{"formula": "Y4AsP2Se", "sg": "P2/m", "case": "tellurium substitutional on selenium, on 1 of 4 sublattice sites", "xc": "r²SCAN+SOC", "remark": "doubtful: it includes the strain energy of another functional's geometry", "substitution energy E_sub [eV]": 1.28}
{"formula": "SrLaBiZrO6", "sg": "R3", "xc": "GGA-PBEsol", "remark": "doubtful: two programs disagree under PBEsol", "average electron effective mass [m₀]": 0.96}
{"formula": "AlIn3Ge4O14", "sg": "R-3m", "xc": "TM", "reciprocal of the direction-averaged inverse hole effective mass [m₀]": 2.124}
{"formula": "SrMnF6 (11-20) surface", "sg": "R-3m", "case": "film 7.1 angstroms in thickness", "xc": "r²SCAN", "largest local magnetic moment (spin contribution) [μ_B]": 2.542}